First-principles data

* As3GeLa6S2 (space group C2/m, No. 12): r2SCAN+rVV10 (remark: metallic, and in good metals electrons carry most of the heat) bulk over shear modulus 1.69, longitudinal sound speed 4.72 km/s, transverse sound speed 2.71 km/s, mean sound speed 3.01 km/s, Debye temperature 294 K, minimum lattice thermal conductivity 0.61 W/(m K)
* tetragonal perovskite cesium strontium chloride: r2SCAN+rVV10 bulk over shear modulus 2.32, longitudinal sound speed 3.48 km/s, transverse sound speed 1.82 km/s, mean sound speed 2.04 km/s, Debye temperature 186 K, minimum lattice thermal conductivity 0.37 W/(m K)
* magnesium platinum silicide (MgPt7Si2) (space group I4/mmm, No. 139): DFT-r2SCAN (remark: metallic, and in good metals electrons carry most of the heat) bulk over shear modulus 2.90, longitudinal sound speed 4.48 km/s, transverse sound speed 2.18 km/s, mean sound speed 2.45 km/s, Debye temperature 293 K, minimum lattice thermal conductivity 0.80 W/(m K)
* BaKO4Sb (space group I4mm, No. 107): DFT-r2SCAN bulk over shear modulus 1.92, longitudinal sound speed 5.43 km/s, transverse sound speed 3.01 km/s, mean sound speed 3.35 km/s, Debye temperature 400 K, minimum lattice thermal conductivity 1.0 W/(m K)
* SrNi2In intermetallic (space group Pmma, No. 51): DFT-r2SCAN (remark: metallic, and in good metals electrons carry most of the heat) bulk over shear modulus 1.83, longitudinal sound speed 3.87 km/s, transverse sound speed 2.17 km/s, mean sound speed 2.42 km/s, Debye temperature 266 K, minimum lattice thermal conductivity 0.62 W/(m K)
* Y4N2S3 (space group C2/m): DFT-r2SCAN bulk over shear modulus 1.77, longitudinal sound speed 5.96 km/s, transverse sound speed 3.38 km/s, mean sound speed 3.76 km/s, Debye temperature 404 K, minimum lattice thermal conductivity 0.92 W/(m K)
* TiW7 intermetallic (space group R-3m, No. 166): DFT-r2SCAN (remark: metallic, and in good metals electrons carry most of the heat) bulk over shear modulus 2.11, longitudinal sound speed 5.21 km/s, transverse sound speed 2.81 km/s, mean sound speed 3.13 km/s, Debye temperature 371 K, minimum lattice thermal conductivity 0.95 W/(m K)
* BaLaMg2In2 intermetallic (space group P-3m1, No. 164): DFT-r2SCAN (remark: metallic, and in good metals electrons carry most of the heat) bulk over shear modulus 1.36, longitudinal sound speed 3.79 km/s, transverse sound speed 2.31 km/s, mean sound speed 2.55 km/s, Debye temperature 239 K, minimum lattice thermal conductivity 0.46 W/(m K)
* Sr2Ni3Zn2 intermetallic (space group C2/m, No. 12): DFT-r2SCAN (remark: metallic, and in good metals electrons carry most of the heat) bulk over shear modulus 2.32, longitudinal sound speed 4.04 km/s, transverse sound speed 2.11 km/s, mean sound speed 2.36 km/s, Debye temperature 256 K, minimum lattice thermal conductivity 0.61 W/(m K)
* ordered CuIn0.75Al0.25Se2 (space group P1, No. 1): DFT-r2SCAN bulk over shear modulus 2.54, longitudinal sound speed 4.21 km/s, transverse sound speed 2.14 km/s, mean sound speed 2.40 km/s, Debye temperature 248 K, minimum lattice thermal conductivity 0.57 W/(m K)
* BaErAgS3 (space group C2/m): DFT-r2SCAN bulk over shear modulus 2.03, longitudinal sound speed 4.24 km/s, transverse sound speed 2.31 km/s, mean sound speed 2.58 km/s, Debye temperature 265 K, minimum lattice thermal conductivity 0.59 W/(m K)
* ScMn5Al7 intermetallic (space group Imm2, No. 44): DFT-r2SCAN (remark: metallic, and in good metals electrons carry most of the heat) bulk over shear modulus 1.24, longitudinal sound speed 6.55 km/s, transverse sound speed 4.08 km/s, mean sound speed 4.50 km/s, Debye temperature 541 K, minimum lattice thermal conductivity 1.3 W/(m K)
* Ca2Au2In3Ga (space group Cm): DFT-r2SCAN (remark: metallic, and in good metals electrons carry most of the heat) bulk over shear modulus 1.80, longitudinal sound speed 3.74 km/s, transverse sound speed 2.11 km/s, mean sound speed 2.35 km/s, Debye temperature 247 K, minimum lattice thermal conductivity 0.55 W/(m K)
* sodium iridium hydride (Na3IrH6) (space group Pnma, No. 62): DFT-r2SCAN bulk over shear modulus 1.68, longitudinal sound speed 3.84 km/s, transverse sound speed 2.21 km/s, mean sound speed 2.46 km/s, Debye temperature 324 K, minimum lattice thermal conductivity 0.90 W/(m K)
* LaY2Ag6 intermetallic (space group P6/mmm, No. 191): DFT-r2SCAN (remark: metallic, and in good metals electrons carry most of the heat) bulk over shear modulus 3.69, longitudinal sound speed 3.44 km/s, transverse sound speed 1.53 km/s, mean sound speed 1.73 km/s, Debye temperature 181 K, minimum lattice thermal conductivity 0.45 W/(m K)
* Al3CuGe2ScY2 (space group Amm2, No. 38): DFT-r2SCAN (remark: metallic, and in good metals electrons carry most of the heat) bulk over shear modulus 1.57, longitudinal sound speed 5.82 km/s, transverse sound speed 3.42 km/s, mean sound speed 3.79 km/s, Debye temperature 424 K, minimum lattice thermal conductivity 1.0 W/(m K)